Computed values

crystal, symmetry, case, method, result
Tl3VSe4, I-43m, -, r2SCAN+rVV10, rms vibrational amplitude of thallium along a single axis at T = 298 K 0.235 Å; rms vibrational amplitude of vanadium along a single axis at T = 298 K 0.120 Å; rms vibrational amplitude of selenium along a single axis at T = 298 K 0.163 Å
Rb2Cu2TiS4, P42/mcm, -, r²SCAN, Rb-projected ⟨ωph⟩ 74 1/cm; Cu-projected ⟨ωph⟩ 121 1/cm; Ti-projected ⟨ωph⟩ 302 1/cm; S-projected ⟨ωph⟩ 240 1/cm
YIrSi, Pnma, -, r²SCAN, rms vibrational amplitude of yttrium along a single axis at T = 0 K 0.037 Å; rms vibrational amplitude of iridium along a single axis at T = 0 K 0.030 Å; rms vibrational amplitude of silicon along a single axis at T = 0 K 0.047 Å
K4ZrTe4, P42/nmc, -, r2SCAN+rVV10, r.m.s. amplitude of thermal vibration of K along the c-axis at T = 298 K 0.214 Å; root-mean-square displacement of potassium perpendicular to the c axis at 298 K 0.186 Å; r.m.s. amplitude of thermal vibration of Zr along the c-axis at T = 298 K 0.146 Å; root-mean-square displacement of zirconium perpendicular to the c axis at 298 K 0.139 Å; r.m.s. amplitude of thermal vibration of Te along the c-axis at T = 298 K 0.201 Å; root-mean-square displacement of tellurium perpendicular to the c axis at 298 K 0.171 Å
Li3CuO3, "P4_2/mnm, tetragonal", -, r²SCAN, rms vibrational amplitude of lithium along a single axis at T = 298 K 0.121 Å; rms vibrational amplitude of copper along a single axis at T = 298 K 0.076 Å; rms vibrational amplitude of oxygen along a single axis at T = 298 K 0.088 Å
La3NiPd2Sn3, "P-62m, hexagonal", -, r²SCAN, resistivity ρa at T = 300 K 60 μΩ-cm; electrical resistivity along the c axis at 300 K 26 μΩ-cm
SrTiN2, "P4/nmm, tetragonal", -, r²SCAN, percentage change in lattice constant a for a volume change of 1% 0.26; linear strain along c (%) per 1% increase in volume 0.47
ZrO2, Pnma, at 600 K, r²SCAN, percentage ratio of third-order to harmonic forces under classical thermal sampling 17; percentage contribution of four-phonon processes to the scattering of heat-carrying phonons 8; 100 × κC/(κP + κC) 10